DFT results

| compound | system | functional | remark | result |
|---|---|---|---|---|
| amorphous In-Zn oxide (In:Zn = 1:2) | Zn atom (bonded to 4 O at 1.90 to 2.02 Å), defect-free, quenched sample 6 | LAK on r2SCAN geometries | such values missed their lab check; a learned potential made the glass | quadrupole coupling C_Q of ⁶⁷Zn 21.9 MHz |
| amorphous In-Ga-Zn-O (In:Ga:Zn = 2:1:3) | Zn atom (bonded to 4 O at 1.93 to 1.99 Å), defect-free quenched configuration #4 | LAK on r2SCAN geometries | such values missed their lab check; a learned potential made the glass | quadrupole coupling C_Q of ⁶⁷Zn -10.0 MHz |
| amorphous In-Zn-O with In:Zn = 1:5 | Zn atom (bonded to 4 O; 3.62 Å from the defect) at an O vacancy with one H 4.0 Å away (charge -1; as H on metal; the missing O was bonded to 4 Zn; the metals nearest to the vacant site are In at 1.9 Å, Zn at 2.0 Å, Zn at 2.0 Å, Zn at 2.0 Å and In at 3.2 Å) | DFT (r2SCAN) | such values missed their lab check; a learned potential made the glass; it may ionize in a larger cell; metals trap two of the electrons, and in HSE06 such forms are almost never as stable as charge +1 | quadrupole coupling C_Q of ⁶⁷Zn -11.1 MHz; field-gradient asymmetry η 0.49 |
| amorphous Ga-Zn-O with Ga:Zn = 1:2 | Zn atom (bonded to 4 O; 3.34 Å from the defect) at an O vacancy (charge +2; the missing O was bonded to 4 Zn; nearest metals Zn at 2.2 Å, Zn at 2.6 Å, Zn at 2.8 Å, Ga at 3.1 Å and Zn at 3.3 Å) | HSE06 on r2SCAN geometries | such values missed their lab check; a learned potential made the glass; includes a lasting rearrangement of the glass | quadrupole coupling C_Q of ⁶⁷Zn 18.3 MHz |
| amorphous Ga-Zn-O with Ga:Zn = 1:5 | Zn atom (bonded to 4 O at 1.93 to 2.00 Å), defect-free quenched configuration #7 | r2SCAN with semicore states | such values missed their lab check; a learned potential made the glass | quadrupole coupling C_Q of ⁶⁷Zn 22.0 MHz |